DFT results

Li3AcAs2 (C2/m) by DFT-r2SCAN => bulk modulus 51 GPa
ordered TaPtAl0.25In0.75 (No. 215) by DFT-r2SCAN => bulk modulus 179 GPa